First-principles data

When RbKHfS$_3$ (C2/c, no. 15) is calculated with r²SCAN+rVV10, the electron effective mass at 14° from [10$\bar{1}$] is 0.86 m_e, the electron effective mass at 10° from [101] is 1.8 m_e and the electron effective mass along the b axis is 2.2 m_e.

When CdNpO4 (Cmmm) is calculated with r²SCAN, the effective electron mass in the c direction is 1.6 m_e, the a-axis electron effective mass is 6.2 m_e and the electron effective mass along the b axis is 9.7 m_e.

We ran r²SCAN on Ti$_3$CPN (P$\bar{3}$m1, no. 164) and found that its 2p orbital population per N atom (occupied states) is 4.2 and its N 2p-band center vs. E$_F$ (occupied states) is -5.54 eV.

We ran r²SCAN on europium-151 Mössbauer spectra of Eu$_3$Os$_2$O$_{10}$ (C2/m, no. 12) and found that its mean IS (vs. EuF$_3$) is -3.0 mm/s.

We ran r²SCAN on Th4NpS10 (I4/m) and found that its Np–S nearest-neighbor distance is 2.84 Å and its Th–S nearest-neighbor distance is 2.88 Å.

We ran r²SCAN+rVV10 shifted to the HSE06 gap on AuSCl (P$\bar{1}$, no. 2) and found that its theoretical E$_{onset}$ − E$_g$ is 0.28 eV, its optical absorption edge at 10 μm⁻¹ (direct transitions only) is 1.65 eV, its coefficient of direct absorption for 589 nm light is 27 per μm and its photovoltaic efficiency limit of a 0.5 μm film from direct optical transitions is 24.0 %.

We ran r²SCAN on LaPdAl$_{11}$ (C2/m, no. 12) and found that its Fermi-level DOS projected onto La 5d orbitals (per eV per La atom) is 0.67, its Fermi-level DOS projected onto La 4f orbitals (per eV per La atom) is 0.19, its Fermi-level DOS projected onto Pd 4d orbitals (per eV per Pd atom) is 0.21 and its Fermi-level DOS projected onto Al 3p orbitals (per eV per Al atom) is 0.25.

When BaSrCuGe (R3m, no. 160) is calculated with r²SCAN+rVV10, the bare conduction-electron plasma energy E$_p$ is 2.63 eV, the lowest principal unscreened plasma frequency is 1.40 eV, the lowest plasmon energy ħω_pl is 9.26 eV, the solar absorptance of an opaque sample is 54 %, the luminous transmittance of a 10 nm thick film is 45 % and the spectral width of the hyperbolic regime is 0.00 eV.

When BaCaMo$_2$O$_8$ (I$\bar{4}$m2, no. 119) is calculated with r²SCAN, the density is 4.02 g/cc.

When Hf$_4$SnC$_2$Te (P$\bar{6}$m2, no. 187) is calculated with r²SCAN, the CIELAB lightness L* is 73, the CIE a* is 2, the CIELAB yellow-blue coordinate b* is 3 and the metric chroma C*$_{ab}$ is 4.

When Sc$_6$Ge$_2$Te$_3$Se (C2/m, no. 12) is calculated with r²SCAN, the Fermi-level DOS projected onto Sc 3d orbitals (per eV per Sc atom) is 0.69, the Fermi-level DOS projected onto Ge 4s orbitals (per eV per Ge atom) is 0.003, the Fermi-level DOS projected onto Ge 4p orbitals (per eV per Ge atom) is 0.070, the Fermi-level DOS projected onto Te 5s orbitals (per eV per Te atom) is 0.002, the Fermi-level DOS projected onto Te 5p orbitals (per eV per Te atom) is 0.066 and the Fermi-level DOS projected onto Se 4p orbitals (per eV per Se atom) is 0.041.

When BaSc$_2$Se$_4$ (Cmcm, no. 63) is calculated with r²SCAN+rVV10 shifted to the HSE06 gap, the theoretical E$_{onset}$ − E$_g$ is 0.64 eV, the optical absorption edge at 10 μm⁻¹ (direct transitions only) is 2.94 eV, the coefficient of direct absorption for 589 nm light is 2.0 per μm and the photovoltaic efficiency limit of a 0.5 μm film from direct optical transitions is 14.2 %.

When ZrPd9Te2 (P4/mmm) is calculated with r²SCAN, the reflectance at 450 nm is 53 %, the reflectance at 550 nm is 57 %, the reflectance at 633 nm is 52 % and the reflectance at 650 nm is 52 %.

We ran r²SCAN on Nb$_2$RhAu (P4/mmm, no. 123) and found that its bare conduction-electron plasma energy E$_p$ is 6.00 eV, its lowest principal unscreened plasma frequency is 4.97 eV, its lowest plasmon energy ħω_pl is 12.46 eV, its quasi-static Q$_{LSPR}$ (−ε$_1$/ε$_2$) at 633 nm is 0.28, its solar absorptance of an opaque sample is 34 % and its luminous transmittance of a 10 nm thick film is 18 %.

When K$_2$PbUBr$_8$ (P2/m, no. 10) is calculated with r²SCAN+U, the m$_e$* (DOS) is 13 m_e, the effective DOS N$_c$ (T = 300 K) is 1.1e+21 cm^-3, the spacing of the two lowest conduction bands in the spin channel of the CBM is 0.41 eV, the ΔE from CBM to opposite-spin CBM is 1.11 eV, the hole eff. mass is 1.4 m_e and the density of states effective mass of holes is 1.5 m_e.

We ran r²SCAN on La$_3$Pd$_2$AgIn$_3$ (P$\bar{6}$2m, no. 189) and found that its Ag–In nearest-neighbor distance is 2.87 Å, its Pd–In nearest-neighbor distance is 3.00 Å and its La–Pd nearest-neighbor distance is 3.14 Å.